La2Rh2AuSi3 (Amm2) | DFT-r2SCAN | interband contribution to ε2 at 3 eV 13 | interband contribution to ε2 at 5 eV 9.3
PdCu9Au2 (P4/mmm) | DFT-r2SCAN | average Bader volume per Pd atom 15.7 Å3 | average Bader volume per Cu atom 11.3 Å3 | average Bader volume per Au atom 18.0 Å3